First-principles data

ωB97X-D3(BJ) gives the transition state of the gas-phase ligand exchange Rh(hfac)(CO)2 + AlCl3 → RhCl(CO)2 + Al(hfac)Cl2 (singlet path, step 1 of 2; hfac: hexafluoroacetylacetonate) an aluminum–oxygen distance for the bond that the reaction forms of 1.85 Å and an Al-O Mayer bond order (bond formed by the reaction) of 0.57.
ωB97X-D3(BJ) predicts that the gas-phase protolysis AlH(CH3)(OH) + H2O → AlH(OH)2 + CH4 has a length of the new aluminum–oxygen bond in the first reaction product of 1.70 Å, an Al-O Mayer BO (bond formed, product 1) of 1.20, a net atomic charge of Al in the first product by Hirshfeld partitioning of 0.64 e, a newly formed H–C bond distance in product 2 of 1.10 Å and a Mayer bond index for the H-C bond formed in the second product of 1.00.
ωB97X-D3(BJ) predicts that the gas-phase protolysis Al(CH3)(OH)Cl + H2O → Al(OH)2Cl + CH4 has a length of the new aluminum–oxygen bond in the first reaction product of 1.68 Å, an Al-O Mayer BO (bond formed, product 1) of 1.26, a net atomic charge of Al in the first product by Hirshfeld partitioning of 0.67 e, a newly formed H–C bond distance in product 2 of 1.10 Å and a Mayer bond index for the H-C bond formed in the second product of 1.00.